{"compound": "Mg2CdTe3", "space_group": "P3m1", "method": "r2SCAN+rVV10", "K0 [GPa]": 40}